When LaScGa₂ (space group P4/mmm, no. 123) (-0.5% uniaxial strain along [001]) is calculated with r2SCAN (remark: without LO-TO splitting), the maximum zone-center phonon frequency (no LO-TO splitting) is 202 1/cm. When PdIn₂ (space group I4/mcm, no. 140) is calculated with r2SCAN (remark: without LO-TO splitting), the maximum zone-center phonon frequency (no LO-TO splitting) is 197 1/cm. When HfTaNbAu (space group F-43m, no. 216) is calculated with SevenNet-l3i5 (machine-learned potential) (remark: without LO-TO splitting), the maximum zone-center phonon frequency (no LO-TO splitting) is 160 1/cm. We ran PET-OMat-S (machine-learned potential) on In4Ga2As3Sb3 (space group P3m1) (+0.5% uniaxial strain along [1-100]) (remark: without LO-TO splitting) and found that its maximum zone-center phonon frequency (no LO-TO splitting) is 226 1/cm. When Hf₂Ge (space group I4/mcm, no. 140) (-1% uniaxial strain along [110]) is calculated with r2SCAN (remark: without LO-TO splitting), the maximum zone-center phonon frequency (no LO-TO splitting) is 251 1/cm. We ran PBEsol on LaRhPt (space group Imma, no. 74) (remark: without LO-TO splitting) and found that its maximum zone-center phonon frequency (no LO-TO splitting) is 235 1/cm. We ran PBEsol on In₂N (space group I4₁/amd, no. 141) (on the lattice of Sc2N) (remark: without LO-TO splitting) and found that its maximum zone-center phonon frequency (no LO-TO splitting) is 462 1/cm. When ordered HfS₀.₇₅Se₀.₇₅Te₀.₅ (space group P3m1, no. 156) is calculated with rVV10 (remark: without LO-TO splitting), the maximum zone-center phonon frequency (no LO-TO splitting) is 285 1/cm. We ran r2SCAN on Mg₂Cu₃S₄Te (space group R3m, no. 160) (-3% uniaxial strain along [0001]) (remark: without LO-TO splitting) and found that its maximum zone-center phonon frequency (no LO-TO splitting) is 411 1/cm. We ran r2SCAN on RbLi2BiBr3Cl3 (space group P1) (remark: without LO-TO splitting) and found that its maximum zone-center phonon frequency (no LO-TO splitting) is 278 1/cm. When Pb₄SnS₃Se₂ (space group Imm2, no. 44) is calculated with PBEsol (remark: without LO-TO splitting), the maximum zone-center phonon frequency (no LO-TO splitting) is 220 1/cm. When tetragonal PtO is calculated with r2SCAN (remark: without LO-TO splitting), the maximum zone-center phonon frequency (no LO-TO splitting) is 642 1/cm. Experiment gives PtO (P42/mmc) a highest zone-centre phonon of 657 cm⁻¹ (B1g, highest of Raman-active modes only, Raman scattering). When Li2CdGeBr6 (space group R3) is calculated with PBEsol (remark: without LO-TO splitting), the maximum zone-center phonon frequency (no LO-TO splitting) is 252 1/cm. When ordered Al₀.₈Ga₀.₂N (space group R-3m, no. 166) is calculated with HSE06 (remark: without LO-TO splitting), the maximum zone-center phonon frequency (no LO-TO splitting) is 868 1/cm. When MgV₄InN₂ (space group P-6m2, no. 187) is calculated with PET-MAD-S 1.6 (machine-learned potential) (remark: without LO-TO splitting), the maximum zone-center phonon frequency (no LO-TO splitting) is 578 1/cm. We ran rigid-ion Morse (force field) on Li₂BaSnO₄ (space group I-42m, no. 121) (remark: without LO-TO splitting) and found that its maximum zone-center phonon frequency (no LO-TO splitting) is 688 1/cm.